Simulation summary

Q: What does PW91 give for neutral Cu at an interstitial site in NbLiF$_6$ (R$\bar{3}$) (-2% biaxial strain in the (0001) plane (cubic {111}), 32-atom supercell)?
A: The net spin magnetic moment per cell is 1 μ_B and the highest spin magnetic moment among all atomic sites is 0.212 μ_B.